## underdense amorphous InGaZnO4 of density 5.53 g/cm³, Ga atom (bonded to 4 O; 3.74 Å from the defect) at an O vacancy (charge +2; the missing O was bonded to 1 Ga and 2 Zn; nearest metals Zn at 2.2 Å, Ga at 2.3 Å, Zn at 2.5 Å, Zn at 3.1 Å and Ga at 3.7 Å)
HSE06 on r2SCAN geometries results
remark: such values missed their lab check; a learned potential made the glass
quadrupole coupling C_Q of ⁷¹Ga: 10.9 MHz

## Pd2Si (P-62m), interstitial Si
PBEsol + transition-state theory with r2SCAN vibrations results
remark: the same calculation in r2SCAN missed its lab check on diffusion in compounds; the vibrations may not be converged with the k-points; a lower path may exist; the crystal distorts easily, so it may depend on the cell; may be far off, as the crystal is nearly unstable; an unusually large prefactor, for which the harmonic approximation is untested
log10 of the defect's own diffusion coefficient in cm²/s at 300 °C (in the basal plane): -25.6